Calculated properties

| Crystal | Space group | System | Functional | Remark | Result |
|---|---|---|---|---|---|
| HNMe2 on bare IrO2(110) | - | associative (non-dissociative) adsorption at 0.83 nm⁻² | vdW-DF2 | the same calculation in r2SCAN+rVV10 missed its lab check; the thin slab distorts | adsorption energy, negative when adsorption is favourable -2.51 eV |
| reaction NiCp(NO)* → Ni(NO)* + (Cp)* on Al/Ni-terminated NiAl(110) precovered with 12.8 Al per nm² | - | 0.94 nm² surface supercell | rev-vdW-DF2 | this method missed its lab check on clean surfaces' barriers; the surface itself rearranges | reaction barrier measured from the adsorbed reactant 0.01 eV; transition-state energy referenced to the vapor-phase reactant -3.28 eV |
| bare NiSi(010), in the setting Pnma, whose b is the shortest axis | - | O atom (bonded to C and Si; one of 2 alike) of intact adsorbed Si(OEt)4, coverage 0.44 per nm² | PBEsol ΔSCF on r2SCAN+rVV10 geometries | its lab check passed, but had no case like this; the thin slab distorts; the surface is metastable, as it has a lower form | O 1s BE (vs. EF, one-point calibration to experiment) 533.80 eV |
| tetragonal (P42/nmc) ZrO2 with Se on 3.12% of the anion sites | - | no applied stress or strain, modeled with a Zr32O62Se2 cell | LDA | not checked against measurements; the tetragonal cell is distorted, and is tetragonal only on average; the cell is held, and may deform if free | one third of the trace of the optical dielectric tensor 5.83 |
| reduced-density amorphous InGaZnO4 (ρ = 4.75 g cm⁻³) | - | O atom (neighbours Zn at 1.89 Å (which has 3 O), Zn at 1.96 Å (4 O), Zn at 2.00 Å (4 O), Zn at 2.04 Å (4 O); 2.74 Å from the defect) at an O vacancy (charge +2; the missing O was bonded to 1 In and 3 Zn; nearest metals Zn at 2.0 Å, Zn at 2.5 Å, In at 2.5 Å, Zn at 2.9 Å and Zn at 3.2 Å) | LAK with a full core hole on r2SCAN geometries | such values missed their lab check; a learned potential made the glass | change in oxygen K-edge X-ray absorption onset energy from that of the same atom without the defect -0.07 eV; shift of the intensity-weighted mean energy of the O K-edge absorption vs. the same atom with the defect absent -0.13 eV |
| TiN(111) with a full NH adlayer extending the nitrogen sublattice | - | N atom (in NH3, which has no bond to the surface; bonded to 3 H; accepting an H bond from N, donating an H bond to N) of reacted NH2 (turned into NH3 (with H from the slab, with no bond to the surface)), adsorbed at a surface density of 1.08 × 10¹⁴ per cm² | r2SCAN ΔSCF on r2SCAN+rVV10 geometries | not checked against measurements; an idealized termination; other products may be lower; a charge-transfer final state, so the main line may lie higher | work-function-corrected N 1s binding energy shift vs. N with 3 bonded H neighbours in NH3 vapour (Φ of the adsorbate-free surface added) -3.21 eV; final-state (FS) term of the N 1s CLS (ref. N bound to 3 H in NH3 gas, adsorbate-free surface WF added) -2.40 eV |
| monoclinic HfO2(010) between Mo(110) electrodes | - | added N atom (bonded to 3 Mo at 2.08 to 2.26 Å and 2 Hf at 2.20 to 2.24 Å; 1.4 Å outside the electrode's outer plane) at N on O's site (1.4 Å outside the electrode's outer plane) in a stack | r2SCAN ΔSCF | atoms' shifts narrowly missed their lab check; one small model of the interface; the oxide's binding energies are probably too high | Fermi-level-referenced N 1s binding energy (calibrated with one measured line) 396.89 eV |
| reaction of Y(OH)2(H2O)–OY(OH)2(H2O) (model compound for Y2O3) with HF and the H3O⁺ ion that cleaves the Y–O linkage in water | - | via initial addition of the incoming ligand to the metal, 1 M etchant as a preformed complex, 3 added explicit waters | LC-ωPBE-D3(BJ)/SMD//B3LYP-D4 | this method missed its lab check; the metal has fewer neighbors than in many solids, so may react far more easily than its film; the metal may hold too few waters; ωB97M-V's barriers on metals are below measured ones; forms with a further bridge, which can be much lower, were left out | Gibbs energy of activation at 25 °C taken as the largest increase from the reactants or any preceding minimum 42.0 kJ/mol; log10 of the pseudo-first-order Eyring rate constant per bond in s⁻¹ at 25 °C and 1 mol/L preassociated etchant 5.4 |
| Ga-Zn-O in the amorphous phase (Ga:Zn at. ratio 1:1) | - | O atom (bonded to 1 Ga and 2 Zn at 1.79 to 1.94 Å), undefected host, quenched structure no. 6 | r2SCAN with semicore states | such values missed their lab check; a learned potential made the glass | oxygen-17 quadrupolar coupling C_Q 4.51 MHz |
| amorphous Ga-Zn oxide (Ga:Zn = 2:1) | - | Ga atom (bonded to 4 O; 1.96 Å from the defect) at an O vacancy with one H 3.4 Å away (charge +1; as H on metal; the missing O was bonded to 2 Ga and 1 Zn; the metals nearest to the vacant site are Ga at 1.7 Å, Ga at 2.0 Å, Zn at 2.1 Å, Ga at 3.3 Å and Zn at 3.4 Å) | r²SCAN | not checked against measurements; a learned potential made the glass; without the cell's charged background, about 0.2 eV higher per unit of positive charge; with the core hole its sign may differ | initial-state ΔBE(Ga 1s) vs. the Ga mean in the defect-free film 0.50 eV; initial-state Ga 1s core-level binding energy shift relative to the same atom in the defect-free structure 0.37 eV |
| solid C3H6NSb (SMILES [CH3][Sb]([CH3])[C]#N) | - | C2/c phase, molecular solid, 4 formula units in each primitive cell | r2SCAN-D4//rev-vdW-DF2 | the same calculation in rev-vdW-DF2 missed its lab check on differences between like compounds | vibrationless sublimation energy Δ_subE at 0 K 83.8 kJ/mol; enthalpy of sublimation at 298 K 79.3 kJ/mol; D4 dispersion correction to the static sublimation energy 30.3 kJ/mol |
| β-gallium oxide | C2/m | beryllium-vacancy pair (Be_Ga–Vac_Ga), charge -1, spin 1/2, on the Ga site with 4 O at a mean 1.84 Å and the Ga site with 6 O at a mean 2.00 Å, about C1 symmetry, nucleus: Ga with 5 O at 1.87 to 1.99 Å, part of the defect, 3.3 Å from the atom with the most spin | r2SCAN on HSE06 geometries | this charge is never the stable one; the ground state is unsure; the isotropic part lacks core polarization; in a test radical the isotropic part was over 25% off the all-electron value | Fermi contact term for ⁶⁹Ga -4.80 MHz; Ga-69 dipolar hyperfine constant A_dip (A∥ = A_iso + 2A_dip) 0.26 MHz |
| α-beryllium oxide | - | hydrogen interstitial defect, net magnetization 0 μB (q = +1), 1 μB (q = 0), metastable geometry for q = 0 | r²SCAN | one charge is never the lowest (negative U); such energies were too low in their lab check | vertical optical ionization energy, electron to the conduction band, initial charge state 0 6.04 eV; Eem for hole capture at q = 0 (vertical, if radiative) 2.52 eV |
| m-hafnium oxide | - | silicon-titanium pair (Si_Hf–Ti_Hf), charge +1, spin 1/2, about C1 symmetry, nucleus: O with 1 Si at 1.77 Å and 2 Hf at 2.35 to 2.50 Å, with the most spin | HSE | a lower, rearranged state exists | local p-channel spin population (PAW-sphere projection) 0.411 electrons |
| BH3 adsorbed on Ir(211) with an F precoverage of 12.8 nm⁻² | - | 1.09 nm² surface supercell | rev-vdW-DF2 | this method missed its lab check on clean surfaces; the layer rearranges into a higher form than its reference, and a lower one may exist | surface binding energy of the adsorbate, Eb (negative if bound) -2.04 eV |
| octafluorocyclobutane adsorbed on hydroxylated bixbyite Y2O3(111), with 3.1 bridging OH per nm² | - | associative (non-dissociative) adsorption at 0.52 nm⁻² | rev-vdW-DF2//r2SCAN+rVV10 | not checked against measurements | adsorption energy, negative when adsorption is favourable -0.39 eV |